Compound	Symmetry	System	Method	Substitution energy E_sub [eV]
Ag2VAsO6	P-1, #2	substitutional Ti on the vanadium site, sublattice concentration 1/4	PBEsol	-0.54
BaAg3Te3	R-3, #148	substitutional Se on the Te site, sublattice concentration 1/12	PBEsol	-0.19